formula, case, functional, remark, result
aqueous-phase reaction of OH⁻ with SiF3-SiH2SiH3 (Si cluster model) that breaks the Si-Si bond, "3 added explicit waters, c(etchant) = 1 mol/L, along the associative path", ωB97M-V/SMD//B3LYP-D4, this method missed its lab check, "electronic energy of the pre-reaction complex with respect to the separated reactants -24.8 kJ mol⁻¹; Eel(INT1, adduct) − Eel(separated reactants) -49.0 kJ mol⁻¹; ΔE(TS2, 2 H transfers) relative to separated reactants -48.4 kJ mol⁻¹; electronic energy of the second intermediate (adduct) relative to the isolated reactants -149.4 kJ mol⁻¹; electronic energy of the third transition state relative to the separated reactants (Si-Si breaks) -80.9 kJ/mol; third-intermediate electronic energy relative to separated reactants, after bond scission with a new group on the centre -91.4 kJ mol⁻¹"
the aqueous cleavage of the Si-O bond of Si(OH)F2-OSiH3 (a cluster model of SiO2) by water, "no further explicit waters, etchant at 1 mol/L, associative path", ωB97M-V/SMD//B3LYP-D4, this method missed its lab check, electronic energy of the pre-reaction complex with respect to the separated reactants -24.9 kJ mol⁻¹; electronic energy of TS1 (Si–O bond formation) relative to the isolated reactants -3.7 kJ mol⁻¹; electronic energy change on forming the intermediate adduct from the isolated reactants -10.5 kJ mol⁻¹; electronic energy ΔEel of the second TS (H transfer with rupture of the Si–O bond) referenced to the infinitely separated reactants 91.9 kJ mol⁻¹; electronic energy of the product complex relative to the isolated reactants -3.6 kJ mol⁻¹
aqueous cleavage of the Si-O bond of Si(OSi(OH)3)2(OH)-OSi(OH)3 (a cluster model of SiO2) by H3PO4, "3 added explicit waters, c(etchant) = 1 mol/L, along the associative path", ωB97M-V/SMD//B3LYP-D4, this method missed its lab check, "electronic energy of the pre-reaction complex with respect to the separated reactants -68.5 kJ mol⁻¹; electronic energy of TS1 (Si–O bond formation) relative to the isolated reactants -27.0 kJ mol⁻¹; Eel(INT1, adduct) − Eel(separated reactants) -35.4 kJ mol⁻¹; electronic energy of the hydrogen-transfer transition state (TS2) referenced to the infinitely separated reactants -13.7 kJ mol⁻¹; electronic energy of the second intermediate (adduct) relative to the isolated reactants -29.0 kJ mol⁻¹; E_elec(TS3, Si–O cleavage) − ΣE_elec(isolated reactants) -28.0 kJ mol⁻¹"
aqueous cleavage of the Si-Si bond of SiH3-SiH3 (a cluster model of silicon) by F⁻, "1 M etchant, no further explicit water, associative path", ωB97M-V/SMD//B3LYP-D4, "this method missed its lab check; with so few waters the separated reactants lie too high, so the etchant seems too reactive", electronic energy of the pre-reaction complex with respect to the separated reactants -1.9 kJ mol⁻¹; electronic energy of TS1 (Si–F bond formation) relative to the isolated reactants -0.5 kJ mol⁻¹; electronic energy change on forming the intermediate adduct from the isolated reactants -51.1 kJ mol⁻¹; electronic energy of the product complex relative to the isolated reactants -13.4 kJ mol⁻¹